Compound & Method & Remark & log10(k$_{f}$/s⁻¹) at 200 °C & log10(k$_{f}$/s⁻¹) at 300 °C & log10(k$_{f}$/s⁻¹) at 400 °C & log10 of the backward rate constant in site⁻¹ s⁻¹ at 300 °C and unit coverages \\
\hline
decomposition of adsorbed CCHCH$_{2}$CCCHCHC to adsorbed CCHCH$_{2}$CC and adsorbed CHCHC on the Ru(0001) surface & harmonic transition-state theory on RPBE//rev-vdW-DF2 & - & 1.5 & 3.6 & 5.1 & 3.5 \\
bond scission of adsorbed BHF that gives BH* and F* on molybdenum (110) & harmonic transition-state theory on optB88-vdW//rev-vdW-DF2 & the same calculation in rev-vdW-DF2 missed its lab check on barriers & 1.3 & 3.3 & 4.7 & 4.3 \\